LAK predicts that La3Ni2IrZn3 (space group P-6) (remark: doubtful: it includes the strain energy of another functional's geometry) has an energy of mixing from LaIrZn and LaNiZn in the P-62m structure of -11.67 meV/atom.